DFT results

formula, space group, theory, result
SrZnHf2O6, "P-1, triclinic", DFT-r2SCAN, ρ 7.42 g/cm^3; E_coh per atom 6.51 eV atom⁻¹
BiMgO3, R3, DFT-r2SCAN, ρ 7.41 g/cm^3; energy relative to competing phases 76 meV/atom; E_coh per atom 4.28 eV atom⁻¹
In2GeTe, "P-4m2, tetragonal", r²SCAN+rVV10, ρ 5.55 g/cm^3; energy relative to competing phases 18 meV/atom; E_coh per atom 3.17 eV atom⁻¹
K3TeF, "Pm-3m, cubic", DFT-r2SCAN, ρ 3.02 g/cm^3; energy relative to competing phases -39 meV/atom; E_coh per atom 3.09 eV atom⁻¹